When a Se-on-O substitution (4-fold site) in M'-YTaO4 (space group P2/c) (12.5% Se doping) is calculated with hybrid DFT (HSE06), the lattice constant a is 5.273 Å, the lattice constant b is 6.121 Å, the lattice constant c is 5.484 Å, the mean distance from the doped site to its nearest neighbour is 2.498 Å and the change in volume per atom is 17.72 %.
When a (101)-oriented Ti3WNi2 surface (space group P4/mmm) (t_film = 11.7 Å) is calculated with DFT (r2SCAN), the surface energy is 2.7 J/m2.